{"compound": "a-HfO2 with an OH site density of 6.7 sites/nm²", "system": "reaction O-H* + Hf(NO3)4 → O-Hf(NO3)3* + HNO3 at a full inhibitor layer of butanethiol (bound by BuSH + OH* → C4H9S* + H2O; 3.3 per nm²), 1.19 nm² surface unit cell, gas-phase pressure of 10 Pa", "method": "transition-state theory on r2SCAN+rVV10", "remark": "not checked against measurements; from a constrained structure, not a true saddle; one patch of a glass that a learned potential made; with estimated vibrations", "log10 A (s⁻¹), reaction from the adsorbed state, 250 °C": 13.1}